Computed values

compound	method	work of separation [J/m²]	shortest distance across [Å]	contact potential [eV]
Fd-3m LaRu2(100) on R3m NiS(11-20), fit 2	r²SCAN+rVV10	3.27	2.25	-2.98